* Tl4CsF5 [#82]: DFT-PBE enthalpy of formation -1.90 eV per atom